First-principles data

## amorphous Si36N22C28H54 (SiCN:H, [H] = 39 at.%), reaction Si-CH3 + HF → Si-F + CH4 of one molecule with one Si-CH3 bond, at a typical Si–C linkage of 1.87 Å, target Si bonded to 2 N and 2 C, leaving C to 3 H and 1 Si, with Si–C–X angles of 107°, 111° and 115°
transition-state theory on r²SCAN+rVV10 results
remark: not checked against measurements; the glass is a bond-switching model; no tunnelling or back reaction
log10 of the prefactor in s⁻¹ (including the zero-point term, 25 °C): 14.4
log10 of the rate constant in s⁻¹ (once the molecule is beside the bond, 400 °C): 4.5
log10 of the rate per bond in s⁻¹ (in equilibrium with the gas at 1 bar, 400 °C): -5.2
log10 of the prefactor in s⁻¹ (including the zero-point term, 400 °C): 13.6
log10 of the rate constant in s⁻¹ (once the molecule is beside the bond, 900 °C): 8.2
log10 of the rate per bond in s⁻¹ (in equilibrium with the gas at 1 bar, 900 °C): -0.4

## SiO2 in the amorphous state, reaction Si-O + H2 → Si-H + H-O of one molecule with one Si-O bond, for one 1.64 Å Si–O bond selected for low product energy, attacked Si coordinated by 4 O, leaving O by 2 Si, Si–O–Si angle 157°
transition-state theory on r²SCAN+rVV10 results
remark: not checked against measurements; a learned potential made the glass; no tunnelling or back reaction
log10 of the prefactor in s⁻¹ (including the zero-point term, 900 °C): 11.7

## hydrogenated amorphous silicon-carbon alloy (a-SiC:H) with 42 at.% H (model composition Si40C44H60), reaction Si-H + H2 → Si-H + H2 of one molecule with one Si-H bond, r(Si–H) = 1.49 Å, one bond selected for low E_TS, attacked Si CN = 1 (H) + 3 (C), leaving H CN = 1 (Si)
transition-state theory on r²SCAN+rVV10 results
remark: not checked against measurements; the glass is a bond-switching model; other bonds change too; no tunnelling or back reaction
log10 of the prefactor in s⁻¹ (including the zero-point term, 900 °C): 11.6

## amorphous organosilicate dielectric (SiCOH) averaging 0.67 methyl groups per silicon atom (simulated as Si27C18O45H54), reaction Si-CH3 + H2O → Si-OH + CH4 of one molecule with one Si-CH3 bond, a single 1.83 Å bond, picked for its low TS energy, between the attacked Si (bound to 3 O, 1 C) and the leaving C (bound to 3 H, 1 Si, angles to the bond 110°, 111°, 113°)
transition-state theory on r²SCAN+rVV10 results
remark: not checked against measurements; the glass is a bond-switching model; no tunnelling or back reaction
log10 of the prefactor in s⁻¹ (including the zero-point term, 900 °C): 12.1

## borophosphosilicate glass with three B and two P to 14 Si (modelled as Si28B6P4O75), reaction P-O + NH3 → P-NH2 + H-O of one molecule with one P-O bond, at one 1.58 Å bond picked as typical, with the attacked P bonded to 4 O, and the leaving O to 1 B and 1 P at an angle of 140° to the bond
transition-state theory on r²SCAN+rVV10 results
remark: not checked against measurements; the glass is a bond-switching model; other bonds change too; includes the molecule's move from another atom, where it may react more easily; rough, as the saddle's unstable mode wasn't resolved; no tunnelling or back reaction
log10 of the prefactor in s⁻¹ (including the zero-point term, 25 °C): 13.7
log10 of the rate constant in s⁻¹ (once the molecule is beside the bond, 400 °C): -4.8
log10 of the prefactor in s⁻¹ (including the zero-point term, 400 °C): 13.3
log10 of the rate constant in s⁻¹ (once the molecule is beside the bond, 900 °C): 2.7
log10 of the prefactor in s⁻¹ (including the zero-point term, 900 °C): 13.1

## P2O5-SiO2 glass with an atomic ratio Si:P of 8:1 (model composition Si32P4O74), reaction Si-O + H2 → Si-H + H-O of one molecule with one Si-O bond, for one representative 1.63 Å Si–O bond, attacked Si coordinated by 4 O, leaving O by 2 Si, Si–O–Si angle 130°
transition-state theory on r²SCAN+rVV10 results
remark: not checked against measurements; the glass is a bond-switching model; no tunnelling or back reaction
log10 of the prefactor in s⁻¹ (including the zero-point term, 900 °C): 9.0

## SiOCN (amorphous, 11 at% H, model formula Si40O40N18C10H14), reaction Si-C + NH3 → Si-NH2 + H-C of one molecule with one Si-C bond, at a representative 1.88 Å Si–C bond, attacked Si coordinated by 2 O, 1 N and 1 C, leaving C by 2 H and 2 Si at 106°, 106° and 129° to the bond
transition-state theory on r²SCAN+rVV10 results
remark: not checked against measurements; the glass is a bond-switching model; no tunnelling or back reaction
log10 of the prefactor in s⁻¹ (including the zero-point term, 900 °C): 12.8

## amorphous Si2N2O, reaction Si-O + H2 → Si-H + H-O of one molecule with one Si-O bond, at one 1.68 Å bond picked for a low product, with the attacked Si bonded to 3 O and 1 N, and the leaving O to 2 Si at an angle of 89° to the bond
transition-state theory on r²SCAN+rVV10 results
remark: not checked against measurements; a learned potential made the glass; no tunnelling or back reaction
log10 of the prefactor in s⁻¹ (including the zero-point term, 900 °C): 12.4